Calculated properties

- Gd16Si7O36(AsO4) (P1): r2SCAN shear modulus 52 GPa, Young's modulus 139 GPa